First-principles data

DFT-HSE06 predicts that the Fe interstitial (Fe(i)) in 4H-CSi (ground-state configuration along the migration path) (remark: a rival form or path lies close; the supercell may bias an open shell's anisotropy; not checked against measurements) has a lowest principal value of the force dipole tensor at defect charge q = 0 (positive when it dilates the crystal) of 12.3 eV, a second-largest principal component of the elastic dipole tensor for charge state 0 (positive if the defect expands the lattice) of 15.1 eV and a highest principal component of the elastic dipole tensor, P_max (charge state 0, positive for expansion of the host) of 15.1 eV. PBE0-D3(BJ) predicts that the gas-phase reaction TiCp2Cl2 + H2 → TiCp2HCl + HCl (remark: not checked against measurements) has an enthalpy change of the reaction at 298 K of 101.3 kJ/mol and a reaction entropy at 298 K and 1 bar of 35 J/(mol K).